Computed values

| Crystal | Space group | Theory | E_form [eV atom⁻¹] |
|---|---|---|---|
| CsNaZrS3 | Cmcm | r²SCAN+rVV10 | -1.72 |